Compound; Space group; Functional; Mean distance between the bismuth site and the 2 closest atoms [Å]
Be2Sn2P3Bi; C2; hybrid DFT (HSE06); 2.492